DFT results

Formula  Space group  Method  Reflectance at 450 nm [%]  Reflectance at 550 nm [%]  Reflectance at 633 nm [%]  Reflectance at 650 nm [%]
Ag3SiS4  I-42m  r2SCAN meta-GGA  16  12  8  8